Simulation summary

## Rb2KAg9Au6 (Pnma), (010) surface
r²SCAN results
surface energy: 0.69 J/m²

## monoclinic Cs6CdGeSb4 (No. 11), (10-1) surface plane
r²SCAN results
surface energy: 0.13 J/m²

## trigonal W5Mo (No. 164), (10-10) surface plane
r²SCAN+rVV10 results
surface energy: 4.00 J/m²

## tetragonal Be2SnGeP4 (No. 82), (211) surface plane
r²SCAN results
remark: may be polar
surface energy: 1.16 J/m²

## monoclinic Tl2Cd2O3 (No. 14), (001) surface plane
r²SCAN results
surface energy: 0.23 J/m²

## trigonal Ba2LaAs2Cl (No. 164), (0001) surface plane
r²SCAN results
remark: may be polar
surface energy: 0.59 J/m²

## hexagonal Re2GeSi (No. 187), (20-21) surface plane
r²SCAN results
surface energy: 2.24 J/m²

## orthorhombic Zr2Si3 (No. 59), (011) surface plane
r²SCAN results
surface energy: 1.62 J/m²